Simulation summary

triclinic NbO₂Sr (P1̄) was studied in r²SCAN, where its E_f equals -2.62 eV/atom.
Within r2SCAN+rVV10, monoclinic AuHg₂Rh₃Y₂ (Pm) is found to have a density of 12.38 g/cc, an energy relative to competing phases of 35 meV/atom, a cohesive energy of the solid of 4.51 eV/atom and a density of states at the Fermi energy of 0.41 per eV per atom.
monoclinic Fe₃Mn₂O₂₄Sr₄Y₄Zr₃ (Cc) was studied in r²SCAN, where its compression modulus equals 170 GPa.
Within r2SCAN+rVV10, monoclinic C₃₆N₂S₅ (C2) is found to have an E_f of 0.07 eV/atom.
monoclinic Bi₅O₁₂V₂ (C2) was studied in r2SCAN+U, where its net spin moment equals 0.00 μ_B/atom.
Within r2SCAN+rVV10, Zr3TaS8 (R-3m) is found to have an E_f of -1.61 eV/atom.
trigonal Cu₂Ni₃S₄ (P321) was studied in r2SCAN+rVV10, where its E_f equals -0.38 eV/atom.
Within r²SCAN, tetragonal AsFe₂Ti (I4/mmm) is found to have an E_f of -0.20 eV/atom.
orthorhombic BCr₈ (Pmmn) was studied in r²SCAN, where its maximum on-site magnetic moment equals 2.46 μB, its magnetisation μ0M equals 0.00 T and its modulus of the electron spin polarization P(EF) equals 0.00 %.
Within r²SCAN, monoclinic Fe₃Rh₄ (C2/m) is found to have a compression modulus of 210 GPa.
rhombohedral Mn₃P₄Y₂ (R3̄m) was studied in r2SCAN+rVV10, where its density equals 4.51 g/cc, its energy relative to competing phases equals 117 meV/atom, its cohesive energy of the solid equals 4.74 eV/atom and its density of states at the Fermi energy equals 0.07 per eV per atom.
monoclinic CoCuF₇Sr (C2/c) was studied in r2SCAN+U, where its density equals 4.12 g/cc and its energy relative to competing phases equals 38 meV/atom.
Y2GeS (R-3m) (start: HSE06) was studied in G₀W₀@HSE06 with spin-orbit coupling, where its class margin from G₀W₀ quasiparticle energies equals 0.27 eV, its signed inversion gap at the G0W0 level (negative when bands are inverted) equals -0.27 eV and its persistent inversion energy in the single-shot GW approximation equals -0.27 eV.
monoclinic BiCaClO₄Si (P2/c) was studied in r2SCAN+rVV10, where its density equals 5.26 g/cc, its energy relative to competing phases equals 57 meV/atom and its cohesive energy of the solid equals 5.37 eV/atom.
tetragonal Al₂O₆W (P4₂/mnm) was studied in GW (G₀W₀@r2SCAN), where its calculated bandgap equals 3.50 eV.
Within r2SCAN+rVV10, monoclinic S₃Sn₂Tl₂ (C2/c) is found to have an E_f of -0.49 eV/atom.
Within r²SCAN, triclinic Ag₂AlBO₄ (P1̄) is found to have a density of 5.74 g/cc, an energy relative to competing phases of 78 meV/atom and a cohesive energy of the solid of 5.22 eV/atom.
triclinic Se₃Sn (P1) was studied in r2SCAN+rVV10, where its E_f equals -0.31 eV/atom.
VCrCo2Si2 (P21/m) was studied in r²SCAN, where its maximum on-site magnetic moment equals 2.73 μB, its magnetisation μ0M equals 0.00 T and its modulus of the electron spin polarization P(EF) equals 0.00 %.
Within HSE06, MgCN2 (I-42d) is found to have a calculated minimum direct band gap of 5.80 eV.
monoclinic As₂Ca (P2₁/m) was studied in r²SCAN, where its density equals 4.55 g/cc, its cohesive energy of the solid equals 3.47 eV/atom and its density of states at the Fermi energy equals 0.039 per eV per atom.
orthorhombic AlC₃N₅ (Cmcm) was studied in r2SCAN+rVV10, where its cell volume per atom equals 11.4 Å³/atom.
Within r²SCAN, the (0 0 1) surface plane of orthorhombic NZnZr₂ (Cmcm) is found to have a surface energy γ of 1.71 J/m^2.
Mg3NbO5 (C2/m) was studied in r²SCAN, where its E_f equals -2.77 eV/atom.